Simulation summary

compound; symmetry; system; functional; remark; result
Cu₂In₃Sb₂; C2/m; -; r²SCAN; -; heat of formation 0.1 eV/atom
Sc₂Cu₂S₅; P4₂/m; -; PBEsol; without LO-TO splitting; ω_max(Γ) 348 1/cm
Y₄AuAl₃; Pmm2; -; LDA; -; electronic density of states near the Fermi level (within about 0.2 eV) 0.937 states/eV per atom
MgSn₂O₃; C2/m; -1% equibiaxial strain in (001); HSE06+D3; -; me* 0.67 m0
CCl2F2; Fdd2; at 2 GPa; B1WC; -; calculated min. direct gap 7.366 eV
CdSiO3; P21/c; +2% uniaxial strain along [010]; r²SCAN; without LO-TO splitting; ω_max(Γ) 1106 1/cm
LaH₂Cl; R-3m; -; PET-OMAD-S+D3(BJ) (machine-learned potential); -; bulk modulus B0 47 GPa
Ni₂IrPtCu₂Al₂; P-4m2; -; r²SCAN; -; calculated band-gap energy 0.0 eV
corundum-type Mg₄Ta₂O₉; P-3c1; +1% equibiaxial strain in (11-20); SevenNet-0 (machine-learned potential); -; "E_strained − E_unstrained 1.783 meV/atom; average in-plane stress (tensile positive) 2.530 GPa"
PbSi₂; P3m1; -; WC; -; electronic density of states near the Fermi level (within about 0.4 eV) 0.161 states/eV per atom
PbSnSeTe; Amm2; -; r2SCAN+rVV10; -; volume per atom 30 A^3/atom
TiPt3Se6Te2; P3m1; on the lattice of HfPt3Se6Te2; SCAN+rVV10; -; magnetic moment per atom 0.0 μ_B/atom